Calculations on a S-for-Sb substitution (S_Sb) in Th3Sb4 (I-43d) (1 out of 16) with PBEsol (remark: doubtful) yield an energy of substitution of -1.2 eV.

With r2SCAN+SOC, we obtain for a Pb-for-Ge substitution (Pb_Ge) (site 3 of 4) in GeSiC (P1) (1 out of 8) (remark: doubtful: it includes the strain energy of another functional's geometry) an energy of substitution of 1.4 eV.

Calculations on In5P4Sb (Imm2) with r2SCAN yield a ΔE_f of -0.3 eV atom⁻¹.

Calculations on a Pd-for-Rh substitution (Pd_Rh) (next to 11 Nb and 3 Rh) in Nb13Rh3 (Amm2) (1 out of 6) with r2SCAN yield an a-axis length of 6.569 Å, a lattice parameter b of 9.197 Å, a c lattice constant of 9.113 Å, a doped-site bond distance d_avg, averaged over the 14 nearest neighbours of 3.012 Å and a relative change in volume per atom of 0.265 %.

With LDA+U, we obtain for a (100)-oriented TmFe2Si2 surface (I4/mmm) (3.9 Å thick film) an electron work function of 4.3 eV.

Calculations on a (110)-oriented NaLi2AsO4 surface (Pmn2_1) (8.4 Å thick film) with HISS yield a calculated E_gap of 6.6 eV.

Calculations on a N-for-O substitution (N_O) (6-fold site) in hexagonal yttrium oxide (P-3m1) (1 out of 18) with r2SCAN (remark: doubtful: differences from other cells or methods may come from unequal k-meshes, smearings or other settings) yield a maximum site-projected spin moment of 0.810 Bohr magnetons.

With r2SCAN, we obtain for the neutral O interstitial (O_i) in Sn3Se4 (R-3m) (Se-rich limit, 28-atom supercell) (remark: doubtful: it includes the strain energy of another functional's geometry) an E_f of -0.3 eV.

Calculations on a neutral Nb-site vacancy (V_Nb) in Nb3W (R-3m) (32-atom host supercell) with PBEsol yield a N(E) within ~0.4 eV of E_F of 1.044 states/eV per atom.

With PBEsol, we obtain for a Sb-for-Si substitution (Sb_Si) in MgCu2SiS4 (I-42m) (1 out of 4) an energy of substitution of 2.5 eV.

Calculations on the (010) surface of Sr2CaGa2Ge2 (Immm) (11.6 Å film) with r2SCAN+SOC yield an electron work function of 3.5 eV.

Calculations on a neutral C vacancy in Ti3C2As (P63/mmc) (48-atom cell, from the pure elements) with PBEsol yield an E_f of 2.1 eV.

With r2SCAN, we obtain for SrHgSn (P6_3mc) a N(E) within ~0.2 eV of E_F of 0.134 states/eV per atom.

With r2SCAN, we obtain for Pt substituting for Fe in L12 FePd3 (Pm-3m) (1 in 8) an a-axis length of 3.868 Å, a doped-site bond distance d_avg, averaged over the 12 nearest neighbours of 2.772 Å and a relative change in volume per atom of 0.537 %.

With r2SCAN, we obtain for Lu3Au3Sb4 (I-43d) an a-axis length of 9.792 Å. Measurements on Lu3Au3Sb4 (I-43d) find a = 9.723 Å (Au3Y3Sb4 type).

Calculations on a (101)-oriented MnRu5Ga4 surface (P4/mmm) (11.7 Å thick film) with r2SCAN+rVV10 (remark: doubtful) yield an electron work function of 4.1 eV.